Calculated properties

The (001) surface of MgB2C6 [P21/c] was studied in r2SCAN, where its workfunction equals 3.56 eV.